First-principles data

Within r²SCAN, BaZn2 (Imma) is found to have a mass per unit volume of 5.76 g cm⁻³, a formation energy ΔEcp relative to the most competing phases of 20 meV per atom, a cohesive energy (E_coh) of 1.86 eV/atom and a density of states at the Fermi energy of 0.54 per eV per atom. Within r²SCAN, KNbO3 (Pm-3m) is found to have a shear modulus of 125 GPa and an elastic modulus of 310 GPa. Within HSEsol, lithium barium magnesium telluride (Li2BaMg2Te4) (C2/m) is found to have an enthalpy of formation of -1.25 eV/atom. Within r²SCAN, intermetallic ScTi2Al7 (Cmmm) is found to have a V/N of 16.2 Å^3/atom.